1. low-density non-crystalline InGaZnO4 (mass density 4.75 g/cm³), O atom (bonded to 2 Ga and 2 Zn; to 1 Ga and 2 Zn without the defect; 2.94 Å from the defect) at an O vacancy holding two H (charge 0; as two H on metals; the missing O was bonded to 2 In and 1 Ga; nearest metals Ga at 1.7 Å, In at 2.0 Å, In at 2.4 Å, Ga at 3.3 Å and Zn at 3.8 Å): r²SCAN (remark: such values missed their lab check; a learned potential made the glass; the sign means little, as η is near 1) ¹⁷O quadrupole coupling C_Q (eQV_zz/h) 2.93 MHz, asymmetry parameter η of the electric field gradient tensor 0.99